At the r²SCAN level, an O atom (bonded to 1 In and 2 Ga; 2.93 Å from the defect) at interstitial H (charge -1; as a hydroxyl; nearest metals In at 2.4 Å, In at 2.5 Å, In at 2.5 Å, In at 2.6 Å and Ga at 3.0 Å) in a-InGaO (In:Ga = 2:1) (remark: such values missed their lab check; a learned potential made the glass; metals trap two of the electrons, and in HSE06 such forms are almost never as stable as charge +1; includes a lasting rearrangement of the glass; the sign means little, as η is near 1) shows a ¹⁷O quadrupole coupling C_Q (eQV_zz/h) of 3.75 MHz and a η_Q of 1. At the r²SCAN level, an O atom (bonded to 1 In and 2 Zn; 3.54 Å from the defect) at interstitial H (charge -1; as a hydroxyl; nearest metals Ga at 2.3 Å, Zn at 2.5 Å, Ga at 2.5 Å, Ga at 2.8 Å and Zn at 3.0 Å) in amorphous oxide with a metal composition of In:Ga:Zn = 1:1:2 (remark: such values missed their lab check; a learned potential made the glass; metals trap two of the electrons, and in HSE06 such forms are almost never as stable as charge +1; includes a lasting rearrangement of the glass) shows a ¹⁷O quadrupole coupling C_Q (eQV_zz/h) of 4.14 MHz and a η_Q of 0.69. According to HSE06 on r2SCAN geometries, an O atom (bonded to 2 Ga and 1 Zn at 1.82 to 2.04 Å) in a-GaZnO (Ga:Zn = 2:1) (no defects, quench #6) (remark: such values missed their lab check; a learned potential made the glass) has a ¹⁷O quadrupole coupling C_Q (eQV_zz/h) of 5.27 MHz. At the HSE06 on r2SCAN geometries level, an O atom (bonded to 4 In at 2.14 to 2.33 Å) in amorphous oxide with a metal composition of In:Ga:Zn = 3:2:1 (no defects, quench #7) (remark: such values missed their lab check; a learned potential made the glass) shows a ¹⁷O quadrupole coupling C_Q (eQV_zz/h) of 2.18 MHz. According to r²SCAN, an O atom (bonded to 3 In and 1 Zn; 3.48 Å from the defect) at an O vacancy (charge 0; the missing O was bonded to 3 In; nearest metals In at 1.6 Å, In at 2.0 Å, In at 2.4 Å, Zn at 3.1 Å and In at 3.5 Å) in amorphous In-Zn oxide (In:Zn = 2:1) (remark: such values missed their lab check; a learned potential made the glass) has a ¹⁷O quadrupole coupling C_Q (eQV_zz/h) of 2.87 MHz and a η_Q of 0.34. At the LAK on r2SCAN geometries level, an O atom (bonded to 1 In and 2 Ga; 3.67 Å from the defect) at an O vacancy (charge +2; the missing O was bonded to 3 Ga; nearest metals Ga at 1.8 Å, Ga at 2.0 Å, Ga at 2.3 Å, Ga at 2.5 Å and Ga at 3.2 Å) in a-InGaO (In:Ga = 1:5) (remark: such values missed their lab check; a learned potential made the glass; includes a lasting rearrangement of the glass) shows a ¹⁷O quadrupole coupling C_Q (eQV_zz/h) of 3.94 MHz. According to r²SCAN, an O atom (bonded to 3 Ga and 1 Zn; 3.54 Å from the defect) at interstitial H (charge -1; as a hydroxyl; nearest metals Ga at 2.4 Å, Ga at 2.5 Å, Ga at 2.6 Å, Ga at 2.6 Å and Ga at 2.9 Å) in a-GaZnO (Ga:Zn = 5:1) (remark: such values missed their lab check; a learned potential made the glass; metals trap two of the electrons; includes a lasting rearrangement of the glass; the sign means little, as η is near 1) has a ¹⁷O quadrupole coupling C_Q (eQV_zz/h) of 2.57 MHz and a η_Q of 0.96. According to HSE06 on r2SCAN geometries, an O atom (bonded to 4 Zn; 2.67 Å from the defect) at an O vacancy (charge +2; the missing O was bonded to 4 Zn; nearest metals Zn at 2.1 Å, Zn at 2.4 Å, Zn at 2.5 Å, Zn at 2.5 Å and Zn at 3.0 Å) in a-GaZnO (Ga:Zn = 1:5) (remark: such values missed their lab check; a learned potential made the glass) has a ¹⁷O quadrupole coupling C_Q (eQV_zz/h) of -2.72 MHz.